Q: What does r²SCAN+rVV10 give for C7H13ClOPdS [P-1, no. 2]?
A: The magnitude of C_Q(S) is 29.2 MHz, the max. NQR freq. (S) is 15.6 MHz, the principal component of the electric field gradient at the chlorine site is -11.1 ×10²¹ V/m², the η of the EFG at Cl is 0.56, the magnitude of C_Q(Cl) is 21.9 MHz and the max. NQR freq. (Cl) is 11.5 MHz.

Task: estimate the r²SCAN result for SrMgAuSn2 [I-4m2].
Answer: magnitude of C_Q(Mg) 4.56 MHz, max. NQR freq. (Mg) 1.37 MHz, principal component of the electric field gradient at the tin site -15.4 ×10²¹ V/m² and η of the EFG at Sn 0.32

Q: What does r²SCAN give for MnCrAs [P4/nmm, no. 129]?
A: The magnitude of C_Q(Mn) is 28.0 MHz, the max. NQR freq. (Mn) is 8.23 MHz, the principal component of the electric field gradient at the arsenic site is -3.40 ×10²¹ V/m², the η of the EFG at As is 0.77, the magnitude of C_Q(As) is 25.5 MHz and the max. NQR freq. (As) is 14.0 MHz.

Q: What does r²SCAN give for Co2Mg3Sc2 [Cmmm, no. 65]?
A: The magnitude of C_Q(Co) is 36.5 MHz and the max. NQR freq. (Co) is 7.69 MHz.